LaIrAl$_6$ (space group #123), Ge$_{Al}$ (9-fold site), 1-in-24 replacement | hybrid DFT (HSE06) | substitutional energy 0.47 eV
InSnI$_3$ (space group #63) | hybrid DFT (HSE06) | calculated width of the largest electronic gap close to E$_F$ 2.122 eV | calculated ε(lowest unoccupied) − ε(highest occupied) 2.122 eV
ScZrZn$_2$ (space group #63), (0 1 0) surface, 14.0 Å thick film | BEEF-vdW | D(E) averaged from about 0.2 eV below to about 0.2 eV above E$_F$ 0.949 states/eV per atom
Mg$_2$Pt$_3$Ga$_2$ (space group #166), Al$_{Ga}$, 1-in-14 replacement | hybrid DFT (HSE06) | D(E) averaged from about 0.4 eV below to about 0.4 eV above E$_F$ 0.197 states/eV per atom
Sc3RhGaAl2Sn2, (010) film, about 12 Å thick ({10-10} on the underlying hexagonal axes), with Zr for the outermost Sc | DFT-PBEsol | work function Φ 3.79 eV
ordered CdS$_{0.8}$Se$_{0.2}$ (space group #166), (11$\bar{2}$0) surface, 7.7 Å thick film | TM | conduction band minimum below the vacuum level 4.79 eV
Nb$_4$Pt (space group #69), Pt$_{Nb}$[0] (next to 10 Nb and 4 Pt), calculated in a cell of 35 atoms | rev-vdW-DF2 | D(E) averaged from about 0.4 eV below to about 0.4 eV above E$_F$ 0.946 states/eV per atom
MnNi$_2$Ga$_3$ (space group #123), (1 1 0) surface, 7.7 Å thick film | DFT (r2SCAN) | net magnetization 0.53 μ_B/atom